First-principles data

CdCu4Yb (space group F-43m) by r2SCAN => Cd 4d electron count per atom (filled states) 9.9, centre of gravity of the occupied Cd 4d states with respect to the Fermi energy -9.13 eV
SrScPt2 (space group R-3m) by r2SCAN => average QTAIM charge of Sr 1.40 e, average QTAIM charge of Sc 1.61 e, average QTAIM charge of Pt -1.51 e
Ga5MnSc (space group P4/mmm) by r2SCAN => ħω_p 3.91 eV, Fermi-surface rms average of vF 5.20 ×10⁵ m/s, ρ·λ 18.0 ×10⁻¹⁶ Ω m², lowest free-carrier plasma energy 3.81 eV, ωp,max 4.09 eV, ρ0λ along the best axis 15.9 ×10⁻¹⁶ Ω m²
AgCs2F12Fe3 (space group P-1) by r²SCAN+U => computed smallest direct band-gap energy Eg,dir 1.64 eV